an O vacancy with added 2 F near the interface of amorphous Al2O3 on amorphous In3GaZn2O8, 6.7 Å into the amorphous In3GaZn2O8 from interface 2
functional: r²SCAN
remark: one site in one model; the defect moves or rebonds away from this site; a lower structure may be missing; not checked against measurements
total binding energy with respect to 2 isolated F atoms (positive = stable), Fermi level at the a-In₃GaZn₂O₈ valence band edge: 5.06 eV
EB (positive = exothermic binding) from 2 atomic F, midgap EF in a-In₃GaZn₂O₈: 6.24 eV
−ΔE for the capture of 2 free F atoms, EF at the CBM of a-In₃GaZn₂O₈: 7.42 eV

gaseous In(EtCp)Me, name: (ethylcyclopentadienyl)(methyl)indium
functional: binary-encounter-Bethe (BEB) theory on Hartree-Fock orbitals with an ωB97M-V threshold
remark: not checked against measurements
total electron-impact ionization cross section Q_ion(50 eV): 22.6 Å²
total electron-impact ionization cross section Q_ion(70 eV): 23.7 Å²
total electron-impact ionization cross section Q_ion(100 eV): 22.9 Å²
total electron-impact ionization cross section Q_ion(200 eV): 18.2 Å²
total electron-impact ionization cross section Q_ion(500 eV): 10.7 Å²
total electron-impact ionization cross section Q_ion(1000 eV): 6.55 Å²

cubic BN, Ge_{B} defect, q = +1, without phonon-carrier scattering
functional: PBEsol (partly with r2SCAN force constants) + T-matrix and Boltzmann transport
remark: the same calculation in r2SCAN missed its lab check on dopants that give free carriers; the defect's scattering is probably a little low; from a small supercell, whose images affect the defect strongly
n_defect for a 10% reduction in κL at 300 K: 2.8e+18 per cm³
n_defect for a 50% reduction in κL at 300 K: 6.1e+19 per cm³

Rh(CH₂CHCH₂)₃* → Rh(CH₂CHCH₂)₂(CH₂CHCH)* + H* on Rh(211)
functional: optB88-vdW//rev-vdW-DF2
remark: this method puts whole depositions too far uphill
ΔrE for separately adsorbed species: -0.45 eV

RuCl₄ + NH₃ + H₂ thermal ALD of Ru on an Ru(0001) substrate, reactants dosed in the order listed, doses: 10 Pa for 2 s then 100 Pa for 10 s then 100 Pa for 10 s, with 5 s purges
functional: a mean-field microkinetic model on RPBE//rev-vdW-DF2 (worse than guessing on published processes)
remark: this model missed its lab check
lower limit of the ALD temperature window (scanned from 50 to 400 °C): 200 °C
ALD window upper limit (scan range 50–400 °C): 400 °C

gaseous BN, name: boron mononitride
functional: r2SCAN-D4//ωB97X-D3(BJ)
remark: this method's mean absolute error is over its lab check's limit
electron affinity E(optimized neutral) − E(optimized anion): 2.94 eV

OH-terminated amorphous SiO₂ (4.1 OH nm⁻²), reaction O-H* + HfCp(NMe2)3 → O-Hf(C5H5)(NMe2)2* + HNMe2 (HfCp(NMe2)3 = (cyclopentadienyl)tris(dimethylamido)hafnium) at a full inhibitor layer of butanoic acid (bound by nPrCOOH + OH* → C4H7O2* + H2O; 3.4 per nm²), supercell area 1.45 nm², p_gas = 10 Pa
functional: transition-state theory on ωB97M-V//r2SCAN+rVV10
remark: not checked against measurements; from a constrained structure, not a true saddle; one patch of a glass that a learned potential made; the slab has a lower form; with estimated vibrations
Arrhenius activation energy of the surface reaction starting from the adsorbed state at 250 °C: 0.90 eV
log10 of the rate constant from the adsorbed state in s⁻¹ at 250 °C: 1.6
log10 of the reactive sticking coefficient at 250 °C: -9.2

3C-SiC in F4̄3m, No. 216, O_{C} defect, minimum-energy configuration at every charge state
functional: HSE
remark: not checked against measurements
ΔV_rel (q = +1, EF = EV): -1.1 Å³
relaxation volume at charge +1, Fermi level at the bottom of the conduction band: -1.5 Å³
slope of defect formation energy vs. (001) biaxial tensile strain, charge state +1, Fermi level at VBM: 21 meV/%
strain derivative of the defect formation energy under uniaxial tension along [110], charge state +1, Fermi level at the VBM: 11 meV/%

Ir(111), with a quarter layer of O in fcc hollows (2×2), C atom (bonded to 2 O and C) of intact adsorbed acetic acid, coverage 0.98 per nm²
functional: RPBE ΔSCF on r2SCAN+rVV10 geometries
remark: at best metastable, as a reacted form is lower
C 1s binding energy (referenced to the Fermi level, calibrated to one measured line): 287.51 eV

F on Se's site beside a vacancy of Se in the same plane in free-standing monolayer 2H-WSe2
functional: rev-vdW-DF2
thermodynamically stable charge state with the Fermi level at mid-gap: 0.00 e

bare Mo(110) substrate, ordered monolayer of the carboxylic acid C12H24O2 (R-COOH → RCOO* + ½ H2, R = undecyl), coverage 4.77 molecules nm⁻², 1 per surface cell
functional: rev-vdW-DF2
remark: this kind of calculation missed its lab check; a carboxylate has bent over, and binds through its carbon too
film thickness from the topmost atom of the uncoated substrate to the topmost atom of the monolayer, ignoring hydrogen: 13.8 Å

gas-phase dissociation NbF4(NHMe) → NbF4 + NHMe
functional: ωB97M-V//ωB97X-D3(BJ)
remark: not checked against measurements
bond dissociation energy at 0 K: 3.24 eV